First-principles data

formula; case; method; remark; core-level Cl 2p3/2 binding energy (from the vacuum level of the adsorbate-free surface, calibrated to one measured line) [eV]
clean m-HfO₂(001); "Cl atom (in Cl3Si; bonded to Si, and to Hf of the surface) of reacted SiCl4 (split into Cl3Si (on Hf and O) and Cl (on Hf)), coverage 0.95 per nm²"; r²SCAN ΔSCF on r²SCAN+rVV10 geometries; "its lab check passed, but had no case like this; the surface is metastable, as it has a lower form; includes a rearrangement of the slab; other products may be lower"; 205.99